Simulation summary

HISS gives an N dangling bond (backed by three Ga) near the interface of SiO2 on the polar faces of Al0.25Ga0.75N (1.0 Å into the Al0.25Ga0.75N from interface 2, the N face, (000-1), of Al0.25Ga0.75N against SiO2, total charge 0, reaction: N-H + H′2 → N-H′ + HH′) (remark: one path at one site in one model; not checked against measurements) a relative energy of the initial configuration (zero: neutral passivated defect alone + gaseous H$_{2}$) of 0.00 eV, a transition-state energy relative to the isolated neutral passivated site and gas-phase H$_{2}$ of 3.64 eV and a final-state energy relative to the isolated neutral passivated site and gas-phase H$_{2}$ of 0.00 eV.